Calculated properties

| compound | space group | method | result |
|---|---|---|---|
| V₃Ca₇N₉ | P2₁/m, monoclinic | r2SCAN | electrons per atom (filled shells, V 3d) 3.3; band centre from the valence band top (filled shells, V 3d) -3.77 eV; electrons per atom (filled shells, N 2p) 4.5; band centre from the valence band top (filled shells, N 2p) -3.54 eV |
| ZnFeCr₂N | P4/mmm, tetragonal | r2SCAN | electrons per atom (filled shells, N 2p) 4.3; band centre from the Fermi level (filled shells, N 2p) -6.63 eV |
| SnGaBaH | P3m1, trigonal | r2SCAN | electrons per atom (filled shells, Ba 5p) 6.0; band centre from the valence band top (filled shells, Ba 5p) -13.69 eV; electrons per atom (filled shells, Ga 4s) 1.1; band centre from the valence band top (filled shells, Ga 4s) -6.97 eV; electrons per atom (filled shells, Ga 4p) 2.3; band centre from the valence band top (filled shells, Ga 4p) -3.36 eV |
| ferrous pyrophosphate | C2/m, monoclinic | r²SCAN+U | electrons per atom (filled shells, Fe 3d) 6.1; band centre from the valence band top (filled shells, Fe 3d) -3.36 eV; electrons per atom (filled shells, P 3p) 0.9; band centre from the valence band top (filled shells, P 3p) -6.95 eV; electrons per atom (filled shells, O 2p) 4.9; band centre from the valence band top (filled shells, O 2p) -4.78 eV |
| Al₂Au₈Cr | C2/m, monoclinic | r2SCAN | electrons per atom (filled shells, Cr 3d) 5.0; band centre from the Fermi level (filled shells, Cr 3d) -1.47 eV; electrons per atom (filled shells, Au 5d) 9.7; band centre from the Fermi level (filled shells, Au 5d) -5.04 eV; electrons per atom (filled shells, Al 3p) 2.5; band centre from the Fermi level (filled shells, Al 3p) -4.77 eV |
| C18H24CuN2O12 | P-1 | r²SCAN+rVV10 | electrons per atom (filled shells, N 2p) 3.1; band centre from the valence band top (filled shells, N 2p) -6.62 eV; electrons per atom (filled shells, H 1s) 0.5; band centre from the valence band top (filled shells, H 1s) -6.57 eV; electrons per atom (filled shells, Cu 3d) 9.2; band centre from the valence band top (filled shells, Cu 3d) -1.76 eV |
| barium gadolinium tantalate | Fm3̄m, cubic | r2SCAN | electrons per atom (filled shells, Ba 5p) 5.9; band centre from the valence band top (filled shells, Ba 5p) -11.06 eV; electrons per atom (filled shells, Gd 5d) 1.4; band centre from the valence band top (filled shells, Gd 5d) -2.53 eV; electrons per atom (filled shells, Gd 4f) 7.1; band centre from the valence band top (filled shells, Gd 4f) -1.70 eV |
| InAuMg₆ | P4/mmm, tetragonal | r2SCAN | electrons per atom (filled shells, Au 5d) 9.8; band centre from the Fermi level (filled shells, Au 5d) -5.10 eV; electrons per atom (filled shells, In 5s) 1.7; band centre from the Fermi level (filled shells, In 5s) -5.66 eV; electrons per atom (filled shells, In 5p) 3.7; band centre from the Fermi level (filled shells, In 5p) -2.54 eV |
| ZnLa₂Ge₃ | Pmm2, orthorhombic | r2SCAN | electrons per atom (filled shells, La 5d) 2.3; band centre from the Fermi level (filled shells, La 5d) -2.16 eV; electrons per atom (filled shells, La 4f) 0.1; band centre from the Fermi level (filled shells, La 4f) -1.79 eV; electrons per atom (filled shells, Zn 3d) 9.9; band centre from the Fermi level (filled shells, Zn 3d) -7.85 eV |
| CrCu₃Se₄ | I4̄2m, tetragonal | r2SCAN | electrons per atom (filled shells, Cu 3d) 9.6; band centre from the Fermi level (filled shells, Cu 3d) -2.23 eV; electrons per atom (filled shells, Cr 3d) 4.8; band centre from the Fermi level (filled shells, Cr 3d) -2.24 eV; electrons per atom (filled shells, Se 4p) 4.7; band centre from the Fermi level (filled shells, Se 4p) -3.31 eV |
| Th₂N₂S | P3̄m1, trigonal | r2SCAN | electrons per atom (filled shells, Th 6d) 1.9; band centre from the valence band top (filled shells, Th 6d) -2.73 eV; electrons per atom (filled shells, Th 5f) 0.6; band centre from the valence band top (filled shells, Th 5f) -1.62 eV; electrons per atom (filled shells, N 2p) 3.9; band centre from the valence band top (filled shells, N 2p) -1.84 eV |
| SnNi₄La₂As₃ | P4̄m2, tetragonal | r2SCAN | electrons per atom (filled shells, As 4p) 3.7; band centre from the Fermi level (filled shells, As 4p) -4.03 eV |
| BaSrMgAsP | Cmc21 | r²SCAN+rVV10 | electrons per atom (filled shells, Ba 5p) 6.0; band centre from the valence band top (filled shells, Ba 5p) -13.09 eV; electrons per atom (filled shells, As 4s) 1.8; band centre from the valence band top (filled shells, As 4s) -9.37 eV; electrons per atom (filled shells, As 4p) 5.0; band centre from the valence band top (filled shells, As 4p) -1.24 eV |
| SrNiSb | P-6m2 | r²SCAN+rVV10 | electrons per atom (filled shells, Ni 3d) 9.0; band centre from the Fermi level (filled shells, Ni 3d) -1.26 eV; electrons per atom (filled shells, Sb 5s) 1.7; band centre from the Fermi level (filled shells, Sb 5s) -9.43 eV; electrons per atom (filled shells, Sb 5p) 4.3; band centre from the Fermi level (filled shells, Sb 5p) -2.64 eV |
| In₂RhCoLa₆ | P1̄, triclinic | r2SCAN | electrons per atom (filled shells, La 5d) 2.1; band centre from the Fermi level (filled shells, La 5d) -1.73 eV; electrons per atom (filled shells, La 4f) 0.2; band centre from the Fermi level (filled shells, La 4f) -1.55 eV; electrons per atom (filled shells, Co 3d) 7.9; band centre from the Fermi level (filled shells, Co 3d) -2.16 eV |
| Cu₂RhHf | I4/mmm, tetragonal | r2SCAN | electrons per atom (filled shells, Hf 5d) 3.1; band centre from the Fermi level (filled shells, Hf 5d) -3.39 eV; electrons per atom (filled shells, Rh 4d) 8.4; band centre from the Fermi level (filled shells, Rh 4d) -3.10 eV; electrons per atom (filled shells, Cu 3d) 9.7; band centre from the Fermi level (filled shells, Cu 3d) -3.35 eV |
| AlGaRu₂Fe₂Ti₂ | P4̄m2, tetragonal | r2SCAN | electrons per atom (filled shells, Ti 3d) 2.8; band centre from the Fermi level (filled shells, Ti 3d) -2.29 eV; electrons per atom (filled shells, Fe 3d) 6.8; band centre from the Fermi level (filled shells, Fe 3d) -2.20 eV; electrons per atom (filled shells, Ru 4d) 7.5; band centre from the Fermi level (filled shells, Ru 4d) -2.68 eV |
| Ta₄CTe₈ | Pbam, orthorhombic | r²SCAN+rVV10 | electrons per atom (filled shells, Ta 5d) 4.0; band centre from the Fermi level (filled shells, Ta 5d) -3.26 eV; electrons per atom (filled shells, C 2p) 3.3; band centre from the Fermi level (filled shells, C 2p) -5.04 eV; electrons per atom (filled shells, Te 5s) 1.8; band centre from the Fermi level (filled shells, Te 5s) -11.61 eV |
| OsBr₃Cl | Cc, monoclinic | r²SCAN+rVV10 | electrons per atom (filled shells, Os 5d) 6.3; band centre from the valence band top (filled shells, Os 5d) -3.28 eV; electrons per atom (filled shells, Br 4p) 5.2; band centre from the valence band top (filled shells, Br 4p) -3.24 eV; electrons per atom (filled shells, Cl 3p) 5.3; band centre from the valence band top (filled shells, Cl 3p) -3.43 eV |
| CoY₈ | P6̄2m, hexagonal | r2SCAN | electrons per atom (filled shells, Y 4d) 2.1; band centre from the Fermi level (filled shells, Y 4d) -0.96 eV; electrons per atom (filled shells, Co 3d) 7.9; band centre from the Fermi level (filled shells, Co 3d) -1.56 eV |
| calcite-type gallium borate | - | r2SCAN | electrons per atom (filled shells, Ga 4s) 0.5; band centre from the valence band top (filled shells, Ga 4s) -6.40 eV; electrons per atom (filled shells, Ga 4p) 0.8; band centre from the valence band top (filled shells, Ga 4p) -4.30 eV; electrons per atom (filled shells, B 2p) 1.0; band centre from the valence band top (filled shells, B 2p) -4.53 eV |
| Ni₄CaSi₆ | I4̄2m, tetragonal | r2SCAN | electrons per atom (filled shells, Ni 3d) 8.9; band centre from the Fermi level (filled shells, Ni 3d) -3.26 eV; electrons per atom (filled shells, Si 3p) 2.9; band centre from the Fermi level (filled shells, Si 3p) -4.40 eV |
| CeBa₂KF₈ | I4̄m2, tetragonal | r²SCAN+U | electrons per atom (filled shells, K 3p) 6.0; band centre from the valence band top (filled shells, K 3p) -13.27 eV; electrons per atom (filled shells, Ba 5p) 5.9; band centre from the valence band top (filled shells, Ba 5p) -12.41 eV; electrons per atom (filled shells, Ce 5d) 0.9; band centre from the valence band top (filled shells, Ce 5d) -5.82 eV |
| BaGeV₂O₈ | P3̄, trigonal | r2SCAN | electrons per atom (filled shells, V 3d) 3.0; band centre from the valence band top (filled shells, V 3d) -2.87 eV; electrons per atom (filled shells, O 2p) 4.9; band centre from the valence band top (filled shells, O 2p) -1.97 eV |